{"formula": "Pb4SnSe5", "sg": "#139", "xc": "PET-OMAD-S (machine-learned potential)", "enthalpy of formation [eV/atom]": -0.5}
{"formula": "NiAs-type FeSe", "xc": "SevenNet-0 (machine-learned potential)", "enthalpy of formation [eV/atom]": -0.1, "lab value": "formation enthalpy -75 kJ/mol (NiAs type, 298 K)"}
{"formula": "ordered Hf0.5Zr0.25Ti0.25O2", "sg": "#6", "xc": "GGA-PBEsol", "enthalpy of formation [eV/atom]": -3.4}
{"formula": "BiAsS3", "case": "isolated sheet", "xc": "revPBE", "enthalpy of formation [eV/atom]": -0.2}
{"formula": "ordered Zn0.8Cd0.2S", "sg": "#119", "xc": "GGA-PBEsol", "enthalpy of formation [eV/atom]": -0.8}
{"formula": "LiZn", "sg": "#221", "xc": "RPBE", "enthalpy of formation [eV/atom]": -0.1}
{"formula": "K2AuMnF6", "sg": "#225", "xc": "GGA-PBE", "remark": "doubtful: it includes the strain energy of another functional's geometry", "enthalpy of formation [eV/atom]": -2.3}
{"formula": "ordered Sc0.5Al0.5N", "sg": "#166", "xc": "SCAN", "remark": "doubtful: it includes the strain energy of another functional's geometry", "enthalpy of formation [eV/atom]": -1.7}
{"formula": "InAlO3", "sg": "#8", "xc": "GGA-PBEsol", "enthalpy of formation [eV/atom]": -2.2}
{"formula": "AgGaTe2", "sg": "#166", "xc": "GGA-PBEsol", "enthalpy of formation [eV/atom]": -0.1, "lab value": "AgGaTe2 (I-42d): formation enthalpy -140.2 kJ/mol"}
{"formula": "Pb2SnTiO6", "sg": "#25", "xc": "DFT-LDA", "remark": "doubtful: it includes the strain energy of another functional's geometry", "enthalpy of formation [eV/atom]": -2.2}
{"formula": "ordered Ge0.5Sn0.5O", "sg": "#36", "xc": "r2SCAN+rVV10", "remark": "doubtful: it includes the strain energy of another functional's geometry", "enthalpy of formation [eV/atom]": -1.2}
{"formula": "CaZn3O4", "sg": "#38", "xc": "MACE-MPA-0+D3(BJ) (machine-learned potential)", "enthalpy of formation [eV/atom]": -1.9}
{"formula": "In2PSb", "sg": "P3m1", "xc": "MACE-MPA-0 (machine-learned potential)", "enthalpy of formation [eV/atom]": -0.1}
{"formula": "Zn5S4Se", "sg": "I-4m2", "xc": "RPBE", "enthalpy of formation [eV/atom]": -0.7}
{"formula": "ordered Pd2Ge0.5Sn0.5", "sg": "#187", "xc": "GGA-PBE", "remark": "doubtful: it includes the strain energy of another functional's geometry", "enthalpy of formation [eV/atom]": -0.4}
{"formula": "ordered Ga0.75Al0.25P0.75As0.25", "sg": "#156", "xc": "GGA-PBEsol", "enthalpy of formation [eV/atom]": -0.4}
{"formula": "LaHg3", "sg": "#221", "xc": "GGA-PBEsol", "enthalpy of formation [eV/atom]": -0.4}
{"formula": "PtNiGeSi", "sg": "#6", "xc": "SevenNet-0 (machine-learned potential)", "enthalpy of formation [eV/atom]": -0.5}
{"formula": "Ba2SnO4", "sg": "I4/mmm", "xc": "GGA-PBEsol", "remark": "doubtful: it includes the strain energy of another functional's geometry", "enthalpy of formation [eV/atom]": -2.4}
{"formula": "CdBe4S3Se2", "sg": "#160", "xc": "r2SCAN+rVV10", "enthalpy of formation [eV/atom]": -1.0}
{"formula": "defect chalcopyrite CdIn2Se4", "xc": "GGA-PBE", "enthalpy of formation [eV/atom]": -0.6}
{"formula": "Cd2Nb2O7", "sg": "Fd-3m", "xc": "MACE-MPA-0 (machine-learned potential)", "enthalpy of formation [eV/atom]": -2.2}
{"formula": "TaMo2", "sg": "I4/mmm", "xc": "GGA-PBEsol", "enthalpy of formation [eV/atom]": -0.2}